First-principles data

## Ti4CoHg3 in P4/mmm
DFT (PBEsol) results
remark: doubtful: it relaxed to a cell whose proportions differ from the given one's by over 8%
volume: 17 Å^3/atom

## tetragonal LaCuZnGe2 in I-4m2, tetragonal, lattice fixed to that of SrCuZnGe2
DFT (r2SCAN) results
mean distance to the closest neighbouring atom: 2.676 angstrom
⟨d_NN⟩ (La site, 16-fold coordination): 3.333 angstrom

## trigonal B5AlP5As in P3m1, trigonal
DFT (r2SCAN) results
cell length a: 3.311 angstrom
c lattice constant: 16.80 angstrom
calculated density: 3.236 g/cm^3
mean distance to the closest neighbouring atom: 2.012 angstrom
distance from aluminum to the closest atom in its first coordination shell: 2.209 angstrom
longest Al–neighbour distance in the first coordination sphere: 2.375 angstrom

## trigonal Sn3Pb3Se5Te in P3m1, trigonal
r²SCAN+rVV10 results
calculated VBM–CBM gap: 0.2 eV